Simulation summary

formula	space group	case	method	remark	result	lab value
Rb2WClI2Br3	Fmm2, No. 42	uniaxial strain ε = +1% along [100]	r2SCAN+SOC	-	calculated band gap 0.00 eV	-
Na2ScInCl6 (sodium scandium indium chloride)	R3, No. 146	R3-type order, 50% pairs of dissimilar atoms	WC	doubtful: it includes the strain energy of another functional's geometry	energy relative to the R3 ordering with 100% unlike pairs -12.61 meV per atom	-
HgB4O7	Cmcm	-	r2SCAN	-	volume per atom 8.4 A^3/atom	-
tin dioxide	C2/m, No. 12	-	PBEsol+D3	doubtful: it includes the strain energy of another functional's geometry	ΔHf -1.77 eV atom⁻¹	SnO2 (tetragonal, P42/mnm): formation enthalpy = -581 kJ/mol (293 K)